First-principles data

formula & system & method & remark & log10 of the net rate per site in s⁻¹, ignoring competing reactions (250 °C) & log10 of the net rate per site in s⁻¹, ignoring competing reactions (400 °C) & log10 of the net rate per site in s⁻¹, ignoring competing reactions (550 °C) \\
\hline
a-SiO$_2$ with an OH site density of 4.1 sites/nm² & reaction [C7H17NO2Si]H* + MoO2Cl2 → [C7H17NO2Si]MoO2Cl* + HCl at a full inhibitor layer of (3-aminopropyl)triethoxysilane (bound by APTES + H* → SiC7H18NO2* + C2H6O; 1.4 per nm²), A = 1.45 nm², P = 10 Pa & transition-state theory on ωB97M-V//r2SCAN+rVV10 & not checked against measurements; one patch of a glass that a learned potential made; the slab has a lower form; with estimated vibrations & -4.2 & -3.3 & -2.7 \\